DFT results

Within PBEsol on r2SCAN+rVV10 geometries, a free-standing α-PbO2-type (Pbcn) GeO2(001) slab with 6 cation layers (Miller indices referred to a 4.3 × 5.3 × 4.8 Å cell, 2×1 surface cell, 5 H2O adsorbed per 46 Å² cell on each surface) (remark: not checked against measurements; some molecules are loosely bound and turn easily; sensitive to the arrangement of H) is found to have a size of the vacuum-level shift from one face to the other of 0.00 eV.
a substrate-free Hf0.5Zr0.5O2 film 5 cation layers thick, cut parallel to the (-111) plane of the monoclinic P21/c crystal (layered Hf/Zr ordering, 4 adsorbed HF per face, 44 Å² surface cell) was studied in r2SCAN+rVV10 (remark: not checked against measurements; sensitive to the arrangement of H), where its size of the vacuum-level shift from one face to the other equals 0.03 eV.
an isolated AlN(100) slab of 8 cation planes built from the B1 (Fm-3m) phase (2×2 surface unit cell, area 32 Å², HF adsorbed on both sides, 2 on each) was studied in PBEsol on r2SCAN+rVV10 geometries (remark: not checked against measurements; it may have no barrier to the lower form; sensitive to the arrangement of H; only metastable), where its size of the vacuum-level shift from one face to the other equals 0.00 eV.